Simulation summary

| Formula | System | Method | Remark | Result |
|---|---|---|---|---|
| amorphous In-Ga-Zn oxide (In:Ga:Zn = 1:2:1) | O atom (bonded to 1 In and 2 Ga at 1.84 to 2.13 Å), defect-free, quenched sample 8 | DFT-r2SCAN | such values missed their lab check; a learned potential made the glass | NQCC C_Q for ¹⁷O 5.63 MHz; η (EFG) 0.76 |
| amorphous oxide with a metal composition of In:Ga:Zn = 4:1:1 | O atom (bonded to 3 In; to 3 In and 1 Zn without the defect; 2.28 Å from the defect) at an O vacancy (charge +2; the missing O was bonded to 3 In; nearest metals In at 2.3 Å, In at 2.4 Å, In at 2.8 Å, In at 3.6 Å and In at 3.6 Å) | HSE06 on r2SCAN geometries | such values missed their lab check; a learned potential made the glass; includes a lasting rearrangement of the glass | NQCC C_Q for ¹⁷O 4.79 MHz |
| amorphous oxide of Ga and Zn in the atomic ratio 1:2 | O atom (bonded to 1 Ga and 2 Zn at 1.86 to 1.95 Å), quenched sample no. 4, free of defects | HSE06 on r2SCAN geometries | such values missed their lab check; a learned potential made the glass | NQCC C_Q for ¹⁷O 4.52 MHz |
| amorphous InGaZnO4 (cooled at 3 K/ps) | O atom (bonded to 2 In and 1 Ga; 2.87 Å from the defect) at an O vacancy (charge +2; the missing O was bonded to 2 Ga and 2 Zn; nearest metals Ga at 2.1 Å, Zn at 2.2 Å, Zn at 2.3 Å, Ga at 2.4 Å and In at 3.4 Å) | LAK on r2SCAN geometries | such values missed their lab check; a learned potential made the glass | NQCC C_Q for ¹⁷O 4.00 MHz |
| amorphous oxide with a metal composition of In:Ga:Zn = 1:3:6 | O atom (bonded to 2 Ga and 1 Zn at 1.85 to 2.10 Å), quenched sample no. 8, free of defects | HSE06 on r2SCAN geometries | such values missed their lab check; a learned potential made the glass; the sign means little, as η is near 1 | NQCC C_Q for ¹⁷O 5.82 MHz |
| a-In$_2$O$_3$ | O atom (bonded to 3 In at 2.09 to 2.16 Å) (the higher in coupling of 2 such), quenched sample no. 7, free of defects | DFT-r2SCAN | such values missed their lab check; a learned potential made the glass | NQCC C_Q for ¹⁷O 6.59 MHz; η (EFG) 0.48 |
| amorphous oxide with a metal composition of In:Ga:Zn = 2:1:3 | O atom (bonded to 2 In and 2 Zn; 2.77 Å from the defect) at an O vacancy (charge +2; the missing O was bonded to 2 In and 1 Zn; nearest metals Zn at 2.1 Å, In at 2.4 Å, In at 2.8 Å, Zn at 3.1 Å and Zn at 3.1 Å) | HSE06 on r2SCAN geometries | such values missed their lab check; a learned potential made the glass; includes a lasting rearrangement of the glass | NQCC C_Q for ¹⁷O -2.28 MHz |
| a-Ga$_2$O$_3$ | O atom (of a hydroxyl; neighbours Ga at 1.86 Å (which has 4 O), Ga at 1.91 Å (5 O); H at 0.991 Å; 0.99 Å from the defect) at interstitial H (charge -1; as a hydroxyl; nearest metals Ga at 2.5 Å, Ga at 2.5 Å, Ga at 2.7 Å, Ga at 3.2 Å and Ga at 3.2 Å) | LAK on r2SCAN geometries | such values missed their lab check; a learned potential made the glass; metals trap two of the electrons | NQCC C_Q for ¹⁷O 6.89 MHz; η (EFG) 0.85 |
| amorphous oxide of Ga and Zn in the atomic ratio 2:1 | O atom (bonded to 1 Ga and 2 Zn at 1.82 to 1.93 Å), quenched sample no. 7, free of defects | HSE06 on r2SCAN geometries | such values missed their lab check; a learned potential made the glass | NQCC C_Q for ¹⁷O 3.30 MHz |
| amorphous In-Ga-Zn oxide (In:Ga:Zn = 2:3:1) | O atom (bonded to 2 Ga and 1 Zn; 2.38 Å from the defect) at an O vacancy (charge 0; the missing O was bonded to 2 In and 1 Ga; nearest metals Ga at 1.5 Å, In at 2.4 Å, In at 2.5 Å, Zn at 2.9 Å and Ga at 2.9 Å) | HSE06 on r2SCAN geometries | such values missed their lab check; a learned potential made the glass | NQCC C_Q for ¹⁷O 5.52 MHz |
| amorphous oxide with a metal composition of In:Ga:Zn = 1:4:1 | O atom (bonded to 3 Ga; 2.80 Å from the defect) at interstitial H (charge -1; as a hydroxyl; nearest metals Ga at 2.3 Å, Ga at 2.5 Å, Ga at 2.5 Å, Ga at 2.6 Å and Ga at 2.7 Å) | LAK on r2SCAN geometries | such values missed their lab check; a learned potential made the glass; it may ionize in a larger cell; metals trap two of the electrons, and in HSE06 such forms are almost never as stable as charge +1 | NQCC C_Q for ¹⁷O 4.93 MHz |
| amorphous In-Ga oxide (In:Ga = 1:5) | O atom (bonded to 3 Ga; 2.02 Å from the defect) at an O vacancy (charge +2; the missing O was bonded to 3 Ga; nearest metals Ga at 1.7 Å, Ga at 2.1 Å, Ga at 2.2 Å, Ga at 2.5 Å and Ga at 3.3 Å) | HSE06 on r2SCAN geometries | such values missed their lab check; a learned potential made the glass | NQCC C_Q for ¹⁷O -2.51 MHz |
| amorphous oxide of In and Ga in the atomic ratio 2:1 | O atom (bonded to 1 In and 2 Ga; 3.28 Å from the defect) at an O vacancy holding one H (charge -1; as H on metal; the missing O was bonded to 2 In and 2 Ga; nearest metals In at 1.9 Å, Ga at 2.1 Å, In at 2.2 Å, Ga at 2.3 Å and Ga at 3.4 Å) | DFT-r2SCAN | such values missed their lab check; a learned potential made the glass; it may ionize in a larger cell; metals trap two of the electrons, and in HSE06 such forms are almost never as stable as charge +1; includes a lasting rearrangement of the glass | NQCC C_Q for ¹⁷O 3.38 MHz; η (EFG) 0.58 |
| amorphous oxide of In and Zn in the atomic ratio 5:1 | O atom (bonded to 4 In; 2.85 Å from the defect) at an O vacancy with one H 3.4 Å away (charge -1; as H on metal; the missing O was bonded to 3 In and 1 Zn; the metals nearest to the vacant site are In at 1.7 Å, In at 2.0 Å, In at 2.4 Å, In at 2.5 Å and Zn at 3.7 Å) | HSE06 on r2SCAN geometries | such values missed their lab check; a learned potential made the glass; the structure isn't a minimum in HSE06; it may ionize in a larger cell; metals trap two of the electrons, and in HSE06 such forms are almost never as stable as charge +1 | NQCC C_Q for ¹⁷O -4.34 MHz |
| amorphous In-Ga-Zn oxide (In:Ga:Zn = 3:2:1) | O atom (bonded to 1 In and 2 Ga; 3.83 Å from the defect) (the higher in coupling of 2 such) at an O vacancy holding one H (charge +1; as H on metal; the missing O was bonded to 1 In, 1 Ga and 1 Zn; nearest metals Ga at 1.8 Å, In at 2.1 Å, Zn at 2.3 Å, Ga at 3.1 Å and In at 3.7 Å) | DFT-r2SCAN | such values missed their lab check; a learned potential made the glass | NQCC C_Q for ¹⁷O 5.75 MHz; η (EFG) 0.12 |
| amorphous oxide with a metal composition of In:Ga:Zn = 1:3:2 | O atom (of a hydroxyl; neighbours Ga at 1.86 Å (which has 4 O), Zn at 2.07 Å (5 O); H at 0.969 Å; 0.97 Å from the defect) at interstitial H (charge -1; as a hydroxyl; nearest metals Ga at 2.3 Å, Zn at 2.5 Å, Zn at 3.0 Å, In at 3.2 Å and Zn at 3.4 Å) | DFT-r2SCAN | such values missed their lab check; a learned potential made the glass; metals trap two of the electrons, and in HSE06 such forms are almost never as stable as charge +1 | NQCC C_Q for ¹⁷O 7.73 MHz; η (EFG) 0.78 |
| amorphous Ga-Zn oxide (Ga:Zn = 5:1) | O atom (bonded to 2 Ga and 1 Zn; to 3 Ga and 1 Zn without the defect; 1.33 Å from the defect) at an O vacancy (charge +2; the missing O was bonded to 3 Ga and 1 Zn; nearest metals Ga at 1.9 Å, Ga at 2.3 Å, Zn at 2.5 Å, Ga at 2.8 Å and Ga at 3.0 Å) | HSE06 on r2SCAN geometries | such values missed their lab check; a learned potential made the glass; includes a lasting rearrangement of the glass | NQCC C_Q for ¹⁷O 5.06 MHz |
| amorphous oxide of In and Zn in the atomic ratio 1:2 | O atom (bonded to 1 In and 3 Zn; 3.42 Å from the defect) at an O vacancy holding one H (charge +1; as H on metal; the missing O was bonded to 2 In and 2 Zn; nearest metals Zn at 1.9 Å, In at 2.3 Å, Zn at 2.6 Å, In at 2.7 Å and Zn at 3.1 Å) | DFT-r2SCAN | such values missed their lab check; a learned potential made the glass | NQCC C_Q for ¹⁷O -1.09 MHz; η (EFG) 0.67 |
| amorphous In-Ga-Zn oxide (In:Ga:Zn = 1:1:4) | O atom (bonded to 4 Zn; 3.71 Å from the defect) at an O vacancy holding one H (charge +1; as H on metal; the missing O was bonded to 1 Ga and 2 Zn; nearest metals Ga at 1.8 Å, Zn at 2.1 Å, Zn at 2.8 Å, Zn at 3.2 Å and Zn at 3.3 Å) | DFT-r2SCAN | such values missed their lab check; a learned potential made the glass | NQCC C_Q for ¹⁷O -2.20 MHz; η (EFG) 0.16 |
| amorphous oxide of Ga and Zn in the atomic ratio 1:5 | O atom (bonded to 1 Ga and 3 Zn; to 1 Ga and 2 Zn without the defect; 3.55 Å from the defect) at interstitial H (charge +1; as a hydroxyl; nearest metals Zn at 2.5 Å, Ga at 2.5 Å, Zn at 2.5 Å, Zn at 2.6 Å and Zn at 2.7 Å) | LAK on r2SCAN geometries | such values missed their lab check; a learned potential made the glass | NQCC C_Q for ¹⁷O 2.86 MHz |
| amorphous oxide with a metal composition of In:Ga:Zn = 5:1:3 | O atom (bonded to 4 In; 3.20 Å from the defect) at interstitial H (charge -1; as a hydroxyl; nearest metals In at 2.5 Å, In at 2.6 Å, In at 2.6 Å, Ga at 2.7 Å and Zn at 3.0 Å) | LAK on r2SCAN geometries | such values missed their lab check; a learned potential made the glass; it may ionize in a larger cell; metals trap two of the electrons, and in HSE06 such forms are almost never as stable as charge +1 | NQCC C_Q for ¹⁷O 1.50 MHz |
| amorphous oxide of In and Ga in the atomic ratio 1:2 | O atom (of a hydroxyl; neighbours Ga at 2.02 Å (which has 6 O), In at 2.26 Å (5 O), In at 2.35 Å (7 O); H at 0.994 Å; 0.99 Å from the defect) at interstitial H (charge -1; as a hydroxyl; nearest metals Ga at 2.3 Å, Ga at 2.5 Å, In at 2.5 Å, Ga at 2.9 Å and In at 3.0 Å) | LAK on r2SCAN geometries | such values missed their lab check; a learned potential made the glass; metals trap two of the electrons, and in HSE06 such forms are almost never as stable as charge +1; includes a lasting rearrangement of the glass | NQCC C_Q for ¹⁷O -4.44 MHz; η (EFG) 0.54 |
| amorphous oxide of In and Zn in the atomic ratio 1:3 | O atom (bonded to 2 In and 2 Zn; 3.65 Å from the defect) at an O vacancy with one H 3.7 Å away (charge -1; as H on metal; the missing O was bonded to 4 Zn; the metals nearest to the vacant site are Zn at 1.3 Å, Zn at 1.7 Å, Zn at 1.7 Å, Zn at 2.8 Å and In at 3.3 Å) | DFT-r2SCAN | such values missed their lab check; a learned potential made the glass; it may ionize in a larger cell; metals trap two of the electrons, and in HSE06 such forms are almost never as stable as charge +1; includes a lasting rearrangement of the glass | NQCC C_Q for ¹⁷O -1.68 MHz; η (EFG) 0.42 |
| amorphous oxide with a metal composition of In:Ga:Zn = 2:1:2 | O atom (bonded to 2 In and 1 Ga; 3.57 Å from the defect) at an O vacancy (charge +2; the missing O was bonded to 1 In, 1 Ga and 1 Zn; nearest metals Zn at 2.7 Å, Zn at 2.7 Å, Ga at 2.8 Å, In at 3.1 Å and Ga at 3.6 Å) | HSE06 on r2SCAN geometries | such values missed their lab check; a learned potential made the glass; includes a lasting rearrangement of the glass | NQCC C_Q for ¹⁷O 5.95 MHz |
| amorphous oxide with a metal composition of In:Ga:Zn = 1:1:2 | O atom (bonded to 1 In, 1 Ga and 1 Zn at 1.85 to 2.10 Å) (the higher in coupling of 2 such), quenched sample no. 7, free of defects | DFT-r2SCAN | such values missed their lab check; a learned potential made the glass | NQCC C_Q for ¹⁷O 5.39 MHz; η (EFG) 0.35 |
| amorphous In-Ga oxide (In:Ga = 1:1) | O atom (bonded to 3 Ga; 3.21 Å from the defect) at an O vacancy holding two H (charge 0; as two H on metals; the missing O was bonded to 2 In and 1 Ga; nearest metals Ga at 1.7 Å, In at 2.2 Å, In at 2.2 Å, In at 3.6 Å and Ga at 3.7 Å) | HSE06 on r2SCAN geometries | such values missed their lab check; a learned potential made the glass | NQCC C_Q for ¹⁷O 5.96 MHz |
| amorphous oxide with a metal composition of In:Ga:Zn = 2:1:1 | O atom (bonded to 4 In at 2.06 to 2.23 Å), quenched sample no. 8, free of defects | HSE06 on r2SCAN geometries | such values missed their lab check; a learned potential made the glass | NQCC C_Q for ¹⁷O 2.31 MHz |
| amorphous oxide of In and Zn in the atomic ratio 2:1 | O atom (bonded to 2 In and 1 Zn; to 2 In and 2 Zn without the defect; 2.88 Å from the defect) at interstitial H (charge +1; as a hydroxyl; nearest metals In at 2.6 Å, In at 2.6 Å, In at 2.7 Å, Zn at 2.8 Å and Zn at 2.9 Å) | HSE06 on r2SCAN geometries | such values missed their lab check; a learned potential made the glass | NQCC C_Q for ¹⁷O 3.85 MHz |
| amorphous oxide with a metal composition of In:Ga:Zn = 4:2:3 | O atom (bonded to 2 In, 1 Ga and 1 Zn; 3.13 Å from the defect) at an O vacancy holding one H (charge -1; as H on metal; the missing O was bonded to 1 In, 1 Ga and 1 Zn; nearest metals Ga at 1.8 Å, Zn at 2.5 Å, In at 2.6 Å, Zn at 3.0 Å and In at 3.5 Å) | HSE06 on r2SCAN geometries | such values missed their lab check; a learned potential made the glass; it may ionize in a larger cell; metals trap two of the electrons, and in HSE06 such forms are almost never as stable as charge +1 | NQCC C_Q for ¹⁷O -2.71 MHz |
| amorphous oxide with a metal composition of In:Ga:Zn = 3:1:1 | O atom (bonded to 2 In and 2 Zn; 3.68 Å from the defect) at interstitial H (charge +1; as a hydroxyl; nearest metals Zn at 2.3 Å, In at 2.6 Å, In at 2.6 Å, In at 2.6 Å and In at 3.0 Å) | DFT-r2SCAN | such values missed their lab check; a learned potential made the glass; the structure isn't a minimum in HSE06; includes a lasting rearrangement of the glass | NQCC C_Q for ¹⁷O 2.30 MHz; η (EFG) 0.78 |
| amorphous oxide of Ga and Zn in the atomic ratio 1:1 | O atom (neighbours Zn at 1.91 Å (which has 4 O), Zn at 1.95 Å (3 O), Zn at 2.04 Å (4 O), Zn at 2.07 Å (4 O); 2.75 Å from the defect) at an O vacancy with one H 2.2 Å away (charge -1; as H on metal; the missing O was bonded to 2 Ga and 2 Zn; the metals nearest to the vacant site are Ga at 1.4 Å, Ga at 1.6 Å, Zn at 2.1 Å, Zn at 2.6 Å and Zn at 2.7 Å) | HSE06 on r2SCAN geometries | such values missed their lab check; a learned potential made the glass; metals trap two of the electrons | NQCC C_Q for ¹⁷O 2.39 MHz; η (EFG) 0.74 |